- WO3 [Pm-3m]: r2SCAN heat of formation -2.28 eV atom⁻¹; vs measured: formation enthalpy -843 kJ/mol (ReO3 type)
- In2Ga2PAs3 [Cc], P1 order with 58% unlike pairs: HSE06 heat of formation -0.39 eV atom⁻¹